Within DFT (PBEsol), Ba1 Sn1 (space group Cmcm) (remark: doubtful) is found to have a mean Fermi velocity of 3.117 10⁵ m/s.
A two-dimensional structure of PbBr₂ (lead dibromide) (space group P6₃mc) (1 monolayer) was studied in DFT-LDA, where its electron affinity equals 4.45 eV.
Within DFT (PBE), ordered Ta₀.₅Nb₀.₅N(100) surface (space group Imm2) (5.9 Å thin film) is found to have a calculated band gap of 0.00 eV.
Within r2SCAN meta-GGA, Nb1 Si4 W1 (space group Cmmm) is found to have a volume of 14.0 Å³/atom.